First-principles data

Task: estimate the r2SCAN+rVV10 result for Sn3Ge8VTe12 (Cm).
Answer: theoretical band gap 0.1 eV